Computed values

* hydroxylated m-ZrO$_{2}$($\bar{1}$11) at a bridging OH coverage of 4.5 nm⁻², surface Zr atom (bonded to 6 O, and to I of the adsorbate; 1.6 Å below the adsorbate-free surface's top heavy atom) beside intact adsorbed EtI, adsorbed at a surface density of 0.75 × 10¹⁴ per cm²: HSE06 ΔSCF on r2SCAN+rVV10 geometries (remark: its lab check passed, but had no case like this; less sure for a transition metal in a compound) binding energy offset of the zirconium 3d5/2 photoemission peak from the substrate's own peak -0.27 eV